Calculated properties

Q: What does r²SCAN and PBEsol+U give for La<sub>2</sub>IrO<sub>5</sub> (I4/m)?
A: The ε<sub>∞</sub> is 20.3, the ε<sub>ion</sub> is 14.9, the refractive index n is 4.50, the double refraction is 4.026, the below-gap reflectance is 0.405 and the α<sub>el</sub> is 24.8 Å³ per formula unit.

Task: estimate the HSE06 hybrid DFT result for InAlN<sub>2</sub> (Pmc2<sub>1</sub>).
Answer: ε<sub>∞</sub> 5.22, refractive index n 2.29, double refraction 0.059, below-gap reflectance 0.153 and α<sub>el</sub> 7.13 Å³ per formula unit

Task: estimate the HSE06 hybrid DFT result for Ba3ZnPtO6 (R-3c).
Answer: ε<sub>∞</sub> 4.41, refractive index n 2.10, double refraction 0.107, below-gap reflectance 0.126 and α<sub>el</sub> 21.6 Å³ per formula unit

Task: estimate the HSE06 hybrid DFT result for KCoP<sub>3</sub>O<sub>9</sub> (P-6c2).
Answer: ε<sub>∞</sub> 2.45, refractive index n 1.57, double refraction 0.004, below-gap reflectance 0.049 and α<sub>el</sub> 14.6 Å³ per formula unit

Task: estimate the HSE06 hybrid DFT result for litidionite (KNaCuSi<sub>4</sub>O<sub>10</sub>).
Answer: ε<sub>∞</sub> 2.44, refractive index n 1.56, double refraction 0.051, below-gap reflectance 0.048 and α<sub>el</sub> 17.7 Å³ per formula unit
When it is measured, the refractive index is 1.574 (litidionite, triclinic, at 589 nm, single value).

Task: estimate the HSE06 hybrid DFT result for Sr<sub>2</sub>OI<sub>2</sub> (Ibam).
Answer: ε<sub>∞</sub> 3.66, refractive index n 1.91, double refraction 0.024, below-gap reflectance 0.098 and α<sub>el</sub> 17.5 Å³ per formula unit

Q: What does r²SCAN+U and HSE06 give for Cr<sub>2</sub>MoO<sub>6</sub> (P4<sub>2</sub>/mnm)?
A: The ε<sub>∞</sub> is 6.50, the ε<sub>ion</sub> is 15.0, the refractive index n is 2.55, the double refraction is 0.156, the below-gap reflectance is 0.191 and the α<sub>el</sub> is 14.4 Å³ per formula unit.

Task: estimate the HSE06 hybrid DFT result for Ba<sub>2</sub>ScO<sub>3</sub>F (I4mm).
Answer: ε<sub>∞</sub> 3.48, refractive index n 1.87, double refraction 0.034, below-gap reflectance 0.091 and α<sub>el</sub> 12.6 Å³ per formula unit

Task: estimate the HSE06 hybrid DFT result for Ba<sub>2</sub>MgSb<sub>2</sub> (Cmc2<sub>1</sub>).
Answer: ε<sub>∞</sub> 8.53, refractive index n 2.92, double refraction 0.108, below-gap reflectance 0.240 and α<sub>el</sub> 32.5 Å³ per formula unit

Q: What does r2SCAN meta-GGA give for NaCaIrH<sub>6</sub> (F-43m)?
A: The ε<sub>∞</sub> is 3.66, the ε<sub>ion</sub> is 4.50, the refractive index n is 1.91, the double refraction is 0.000, the below-gap reflectance is 0.098 and the α<sub>el</sub> is 10.4 Å³ per formula unit.

Task: estimate the HSE06 hybrid DFT result for RbAlAs<sub>2</sub>O<sub>7</sub> (P-1).
Answer: ε<sub>∞</sub> 2.72, refractive index n 1.65, double refraction 0.043, below-gap reflectance 0.060 and α<sub>el</sub> 13.3 Å³ per formula unit

Task: estimate the HSE06 hybrid DFT result for Mg<sub>2</sub>ScTaN<sub>4</sub> (P2/m).
Answer: ε<sub>∞</sub> 7.23, refractive index n 2.69, double refraction 0.420, below-gap reflectance 0.210 and α<sub>el</sub> 13.8 Å³ per formula unit

Q: What does HSE06 hybrid DFT give for ferroselite (iron diselenide)?
A: The ε<sub>∞</sub> is 12.1, the refractive index n is 3.47, the double refraction is 0.531, the below-gap reflectance is 0.306 and the α<sub>el</sub> is 9.27 Å³ per formula unit.

Task: estimate the r2SCAN meta-GGA result for hambergite (Be<sub>2</sub>(BO<sub>3</sub>)(OH)).
Answer: ε<sub>∞</sub> 2.54, ε<sub>ion</sub> 2.15, refractive index n 1.59, double refraction 0.074, below-gap reflectance 0.052 and α<sub>el</sub> 5.31 Å³ per formula unit
Measurements on it find a refractive index of 1.591 (hambergite, at 589 nm, single tabulated index) and a size of the birefringence of 0.072 (hambergite, single crystal, at 589 nm, natural mineral).

Q: What does r²SCAN and HSE06 give for KCrP<sub>2</sub>S<sub>7</sub> (C2)?
A: The ε<sub>∞</sub> is 4.63, the ε<sub>ion</sub> is 4.99, the refractive index n is 2.15, the double refraction is 0.432, the below-gap reflectance is 0.134 and the α<sub>el</sub> is 34.6 Å³ per formula unit.

Task: estimate the r²SCAN and r²SCAN+rVV10 result for zinc telluride (ZnTe) (P6<sub>3</sub>mc).
Answer: ε<sub>∞</sub> 7.78, ε<sub>ion</sub> 2.44, refractive index n 2.79, double refraction 0.005, below-gap reflectance 0.223 and α<sub>el</sub> 9.30 Å³ per formula unit
Measurements on ZnTe (F-43m) find an electronic permittivity of 7.3 (optical dielectric constant). Measurements on ZnTe (zincblende, F-43m) find a refractive index of 3.06 (single crystal, at 589 nm, 298 K).